DFT results

We ran DFT (PBEsol) on an isolated sheet of WSTe (remark: doubtful) and found that its electron affinity is 3.08 eV.